Simulation summary

## tetragonal Ca2 Ge4 Zr3 (space group No. 92)
DFT-r2SCAN results
volume: 21.5 Å3/atom

## tetragonal B2 C2 Ca1 (space group No. 127)
DFT-PBEsol results
shear modulus: 94 GPa
elastic modulus: 230 GPa